Compound, Space group, System, Method, Result
tetragonal cobalt digermanide (CoGe2), I4/mcm, "(101) slab, 9.4 Å film", PBEsol, density of states within about 0.2 eV of the Fermi level 0.626 states/eV per atom
LaTiO3, R-3c, "neutral O vacancy, 30-atom cell, from the pure elements", PBEsol, formation energy 5.76 eV